Calculated properties

CaZrB2O6 (R-3); r2SCAN with independent particles and HSE06's gap, at long wavelengths; zero-frequency birefringence at the independent-particle level: 0.069; independent-particle refractive index in the long-wavelength limit: 1.77
YScB2O6 (R-3); r2SCAN with independent particles and HSE06's gap, at long wavelengths; zero-frequency birefringence at the independent-particle level: 0.055; independent-particle refractive index in the long-wavelength limit: 1.77